{"compound": "Al6BInN8", "space_group": "P3m1", "method": "PBEsol", "orientationally averaged effective hole mass (harmonic average) [mₑ]": 0.762, "modulus of rigidity (Hill average) [GPa]": 61.70, "Young's modulus (Voigt–Reuss–Hill average) [GPa]": 167.6, "stiffness matrix element C11 [GPa]": 264.9, "stiffness matrix element C12 [GPa]": 196.2}
{"compound": "Na2AlI3", "space_group": "Immm", "method": "PBEsol", "orientationally averaged effective hole mass (harmonic average) [mₑ]": 0.408, "modulus of rigidity (Hill average) [GPa]": 8.24, "Young's modulus (Voigt–Reuss–Hill average) [GPa]": 21.45, "ν_VRH": 0.302, "aggregate compressional wave velocity VP [km s⁻¹]": 2.780}
{"compound": "Sr3CaO4", "space_group": "Cmmm", "method": "r²SCAN", "orientationally averaged effective hole mass (harmonic average) [mₑ]": 0.906}
{"compound": "CdO6Ta2", "space_group": "Imm2", "method": "AM05", "orientationally averaged effective hole mass (harmonic average) [mₑ]": 1.941}
{"compound": "Ba2O5Y2", "space_group": "C2/m", "method": "r²SCAN", "remark": "doubtful: two programs disagree under PBEsol", "orientationally averaged effective hole mass (harmonic average) [mₑ]": 1.375}
{"compound": "ZnAl2SnN4", "space_group": "I-4", "method": "r²SCAN", "orientationally averaged effective hole mass (harmonic average) [mₑ]": 0.605}
{"compound": "Al2S2Se", "space_group": "Imm2", "method": "mBJ", "orientationally averaged effective hole mass (harmonic average) [mₑ]": 0.893}
{"compound": "InAlTe3", "space_group": "C2/m", "method": "r2SCAN+D3(BJ)", "orientationally averaged effective hole mass (harmonic average) [mₑ]": 0.545}
{"compound": "AgBaNaS3SnTe", "space_group": "P1", "method": "TASK", "orientationally averaged effective hole mass (harmonic average) [mₑ]": 1.075}
{"compound": "BaC2MgO6", "space_group": "R-3", "method": "r2SCAN+D4", "remark": "doubtful", "orientationally averaged effective hole mass (harmonic average) [mₑ]": 2.524}
{"compound": "AlCu2GaSe2Te2", "space_group": "C2", "method": "PBEsol", "orientationally averaged effective hole mass (harmonic average) [mₑ]": 0.169, "modulus of rigidity (Hill average) [GPa]": 27.53, "Young's modulus (Voigt–Reuss–Hill average) [GPa]": 72.10, "ν_VRH": 0.309, "aggregate compressional wave velocity VP [km s⁻¹]": 4.259}
{"compound": "CuGaSeTe", "space_group": "Cc", "method": "PBEsol", "remark": "doubtful: the gap is so narrow that the bands may be inverted", "orientationally averaged effective hole mass (harmonic average) [mₑ]": 0.089}